Calculated properties

A neutral S atom on Ge's site in clean adatom-covered Ge(111)-(2×2) surface (1.66 nm² cell) was studied in HSE06-D3(BJ)//r²SCAN+rVV10 (remark: r2SCAN+rVV10 missed its lab check), where its segregation energy from the sixth atomic layer to the top atomic layer (a threefold site) (negative if favourable) equals -2.18 eV and its segregation energy from the sixth atomic layer to the third atomic layer (negative if favourable) equals -1.33 eV.